{"formula": "Ge3TiY", "sg": "P6_3/mmc", "xc": "r²SCAN", "bulk elastic modulus [GPa]": 101}
{"formula": "Au4ZnGa2", "sg": "R-3m", "xc": "r²SCAN", "Re(ε) at 633 nm": -14, "imaginary dielectric function ε_2(633 nm)": 16}
{"formula": "Br8Ga2Mn3", "sg": "C2/m", "xc": "r2SCAN+U+rVV10", "E_hull [meV per atom]": 79, "density ρ [g/cc]": 4.08}
{"formula": "BaCaAu2Ga2", "sg": "P-3m1", "xc": "r²SCAN", "elastic stiffness C11 [GPa]": 100, "elastic stiffness C12 [GPa]": 53.4, "elastic stiffness C13 [GPa]": 40.8, "elastic stiffness C33 [GPa]": 62.6, "elastic stiffness C44 [GPa]": 15.4, "elastic stiffness C14 [GPa]": 1.3}